Computed values

With ωB97M-V//ωB97X-D3(BJ), we obtain for gaseous Zr(OMe)3(SMe) (name: (methanethiolato)trimethoxozirconium) (remark: not checked against measurements) a vertical ionization energy of 8.40 eV and an adiabatic ionization energy of 7.90 eV.
Calculations on gaseous S3 (name: trisulfur) with r2SCAN-D4//ωB97X-D3(BJ) (remark: this method's mean absolute error is over its lab check's limit) yield a vertical ionization energy of 9.65 eV and an adiabatic electron affinity of 2.46 eV.
With r2SCAN-D4//ωB97X-D3(BJ), we obtain for gaseous SiMe2I (name: iododimethylsilicon) (remark: not checked against measurements) a vertical ionization energy of 7.64 eV, an adiabatic ionization energy of 6.71 eV, a vertical electron affinity of 0.79 eV, an adiabatic electron affinity of 1.60 eV and an anion vertical detachment energy of 2.21 eV.
Calculations on gaseous InF3(OMe2) (name: (dimethyl ether)trifluoroindium) with PBE0-D3(BJ)//ωB97X-D3(BJ) (remark: not checked against measurements) yield a vertical ionization energy of 11.71 eV, an adiabatic ionization energy (the cation is in loosely held pieces) of 10.14 eV, a vertical electron affinity of 0.33 eV, an adiabatic electron affinity (the anion is in loosely held pieces) of 1.66 eV and an anion vertical detachment energy (the anion is in loosely held pieces) of 3.84 eV.
With ωB97M-V//ωB97X-D3(BJ), we obtain for gaseous NiHI (name: hydridoiodonickel) (remark: not checked against measurements) a vertical ionization energy of 9.39 eV, an adiabatic ionization energy (the cation is rearranged) of 7.96 eV and an adiabatic electron affinity of 2.74 eV.
With r2SCAN-D4//ωB97X-D3(BJ), we obtain for gaseous MgCl(NHMe) (name: chloro(methylamido)magnesium) (remark: not checked against measurements) a vertical ionization energy of 8.17 eV, an adiabatic ionization energy of 7.88 eV, a vertical electron affinity of 0.23 eV, an adiabatic electron affinity of 0.82 eV and an anion vertical detachment energy of 1.46 eV.
With r2SCAN-D4//ωB97X-D3(BJ), we obtain for gaseous Mo(allyl)3 (name: tris(allyl)molybdenum) (remark: not checked against measurements) a vertical ionization energy of 6.86 eV, a vertical electron affinity of 1.02 eV, an adiabatic electron affinity of 1.32 eV and an anion vertical detachment energy of 1.77 eV.
Calculations on gaseous ZnCl2(thf) (name: dichloro(tetrahydrofuran)zinc) with ωB97M-V//ωB97X-D3(BJ) (remark: not checked against measurements) yield a vertical ionization energy of 10.68 eV, an adiabatic ionization energy of 9.81 eV, an adiabatic electron affinity of 0.58 eV and an anion vertical detachment energy of 1.97 eV.
With PBE0-D3(BJ)//ωB97X-D3(BJ), we obtain for gaseous TiCl(NMe2) (name: chloro(dimethylamido)titanium) (remark: not checked against measurements) a vertical ionization energy of 6.84 eV, an adiabatic ionization energy of 6.68 eV and a vertical electron affinity of 0.47 eV.
With r2SCAN-D4//ωB97X-D3(BJ), we obtain for gaseous InMe2I (name: iododimethylindium) (remark: not checked against measurements) a vertical ionization energy of 8.58 eV, an adiabatic ionization energy of 8.44 eV and an adiabatic electron affinity of 1.07 eV.
With PBE0-D3(BJ)//ωB97X-D3(BJ), we obtain for gaseous SnEt3 (name: triethyltin) (remark: not checked against measurements) a vertical ionization energy of 6.91 eV, an adiabatic ionization energy of 6.07 eV, a vertical electron affinity of 0.90 eV, an adiabatic electron affinity of 1.51 eV and an anion vertical detachment energy of 1.86 eV.
Calculations on gaseous PH(OH) (name: hydrido(hydroxo)phosphorus) with PBE0-D3(BJ)//ωB97X-D3(BJ) (remark: not checked against measurements) yield a vertical ionization energy of 8.63 eV, an adiabatic ionization energy of 8.47 eV, a vertical electron affinity of 0.30 eV, an adiabatic electron affinity of 0.62 eV and an anion vertical detachment energy of 0.92 eV.
With PBE0-D3(BJ)//ωB97X-D3(BJ), we obtain for gaseous SnMe2I2 (name: diiododimethyltin) (remark: not checked against measurements) a vertical ionization energy of 8.87 eV, an adiabatic ionization energy (the cation is rearranged) of 8.51 eV and an adiabatic electron affinity of 1.56 eV.
Calculations on gaseous AlH3 (name: aluminium trihydride) with B2GP-PLYP-D3(BJ)//ωB97X-D3(BJ) yield a vertical ionization energy of 11.29 eV and an adiabatic ionization energy of 10.32 eV.
Calculations on gaseous MeOCH2CH2OMe (name: 1,2-dimethoxyethane) with CCSD(T)//ωB97X-D3(BJ) yield a vertical ionization energy of 10.02 eV and an adiabatic ionization energy of 9.05 eV.
Calculations on gaseous InHF (name: fluorohydridoindium) with B2GP-PLYP-D3(BJ)//ωB97X-D3(BJ) (remark: not checked against measurements) yield a vertical ionization energy of 8.79 eV, an adiabatic ionization energy of 7.71 eV, a vertical electron affinity of 1.60 eV, an adiabatic electron affinity of 1.96 eV and an anion vertical detachment energy of 2.17 eV.
With ωB97M-V//ωB97X-D3(BJ), we obtain for gaseous SnH2(CO) (name: carbonyldihydridotin) (remark: not checked against measurements) a vertical ionization energy of 8.60 eV, an adiabatic ionization energy of 8.15 eV, an adiabatic electron affinity of 0.72 eV and an anion vertical detachment energy of 1.24 eV.
With PBE0-D3(BJ)//ωB97X-D3(BJ), we obtain for gaseous ZnEt(SiMe3) (name: ethyl(trimethylsilyl)zinc) (remark: not checked against measurements) a vertical ionization energy of 7.77 eV and an adiabatic ionization energy of 7.24 eV.
Calculations on gaseous Sn(NH2)3 (name: triamidotin) with ωB97M-V//ωB97X-D3(BJ) (remark: not checked against measurements) yield a vertical ionization energy of 7.56 eV, a vertical electron affinity of 1.39 eV, an adiabatic electron affinity of 2.00 eV and an anion vertical detachment energy of 2.40 eV.
With r2SCAN-D4//ωB97X-D3(BJ), we obtain for gaseous CuCl(py) (name: chloro(pyridine)copper) (remark: not checked against measurements; the double hybrid and the other functionals disagree) a vertical ionization energy of 8.28 eV and an adiabatic ionization energy of 8.21 eV.
With ωB97M-V//ωB97X-D3(BJ), we obtain for gaseous W(CO)(NH3) (name: ammine(carbonyl)tungsten) (remark: not checked against measurements) a vertical ionization energy of 5.90 eV and an adiabatic ionization energy of 5.86 eV.
Calculations on gaseous Ca(O2CH) (name: (formato)calcium) with CCSD(T)//ωB97X-D3(BJ) (remark: not checked against measurements) yield a vertical ionization energy of 5.60 eV, an adiabatic ionization energy of 5.47 eV, a vertical electron affinity of 0.85 eV, an adiabatic electron affinity of 0.90 eV and an anion vertical detachment energy of 0.96 eV.
Calculations on gaseous TaI3 (name: tantalum triiodide) with CCSD(T)//ωB97X-D3(BJ) (remark: not checked against measurements; a ground state's spin is unsure) yield a vertical ionization energy of 6.93 eV, an adiabatic ionization energy of 6.91 eV and an adiabatic electron affinity of 1.94 eV.
With PBE0-D3(BJ)//ωB97X-D3(BJ), we obtain for gaseous In(CF3) (name: (trifluoromethyl)indium) (remark: not checked against measurements) a vertical ionization energy of 8.60 eV, an adiabatic ionization energy of 7.90 eV, a vertical electron affinity of 0.74 eV, an adiabatic electron affinity of 0.81 eV and an anion vertical detachment energy of 0.86 eV.